DFT-PBEsol predicts that BO4P in No. 1 ((001) in-plane biaxial strain of -3%) has a mean electron effective mass of 0.86 m_e.

DFT-r2SCAN predicts that Cl6Cs2InLi in No. 166 has a mean electron effective mass of 0.83 m_e.

DFT-r2SCAN gives AlIn7N8 in No. 6 a mean electron effective mass of 0.05 m_e.

revPBE gives K4Na4SiGe3As8 in C2 (-3.6% biaxial strain in the (001) plane) a mean electron effective mass of 1.10 m_e.

DFT (LDA) predicts that O8Ti3Zr in No. 8 ((100) in-plane biaxial strain of +0.8%) has a mean electron effective mass of 2.06 m_e.

AM05 gives Ge2N8SiSn3 in No. 6 a mean electron effective mass of 0.20 m_e.

DFT (LDA) predicts that O6Pb2TiZr in No. 99 ((001) in-plane biaxial strain of +0.5%) (remark: doubtful) has a mean electron effective mass of 0.80 m_e.

DFT (LDA) predicts that O6Pb2SnTi in No. 25 (remark: doubtful) has a mean electron effective mass of 0.74 m_e.

DFT-PBEsol predicts that CdGa3MgO8Sc in No. 160 (in the unit cell of MgCdAlGa3O8) has a mean electron effective mass of 0.29 m_e.

WC predicts that CdClS2Sc in No. 10 has a mean electron effective mass of 0.27 m_e.

PW91 gives CdF4Pb in No. 123 a mean electron effective mass of 0.50 m_e.

PW91 gives MgN2Sn in No. 122 a mean electron effective mass of 0.13 m_e.

GFN1-xTB (tight binding) predicts that CSi in No. 156 ((10-10) in-plane biaxial strain of -3%) has a mean electron effective mass of 0.60 m_e. Measurements on unstrained CSi (α, wurtzite, P63mc) find an electron mass of 0.6 m_e.

rev-vdW-DF2 predicts that GeMgO4Sn2 in No. 8 has a mean electron effective mass of 2.44 m_e.

DFT (LDA) gives Pb4SSe3 in Pmm2 (remark: doubtful: the gap is so narrow that the bands may be inverted) a mean electron effective mass of 0.12 m_e.

LAK predicts that SSe3Zr2 in No. 5 (in the unit cell of Sn2SSe3) has a mean electron effective mass of 1.12 m_e.

DFT (LDA) gives P4Si2Sr3 in No. 15 (in the unit cell of Sr3Si2As4) a mean electron effective mass of 0.43 m_e.

RPBE gives a 2D form of As2S2Se a mean electron effective mass of 1.16 m_e.

revPBE predicts that CdTe2Zn in No. 156 has a mean electron effective mass of 0.09 m_e.

DFT (LDA) gives MgO5Zn4 in No. 119 a mean electron effective mass of 0.17 m_e.

DFT-PBEsol predicts that LaO3Sc in No. 140 has a mean electron effective mass of 0.80 m_e.

PBE+D3(BJ) predicts that willemite-II N4Si3 has a mean electron effective mass of 0.61 m_e. Experimentally, N4Si3 (amorphous) has an electron mass of 0.5 m_e (film, approximate value).

DFT-r2SCAN predicts that a sheet of Sn3Se4S2 (-2% uniaxial strain in its plane, at right angles to a shortest lattice vector) has a mean electron effective mass of 0.34 m_e.

DFT-PBEsol gives InN4Sc2Y in No. 25 ((001) in-plane biaxial strain of -2%) a mean electron effective mass of 0.24 m_e.